Simulation summary

Task: estimate the PET-OMat-S (machine-learned potential) result for ordered Ga0.5Al0.5Ni (space group Fm-3m).
Answer: bulk modulus 156 GPa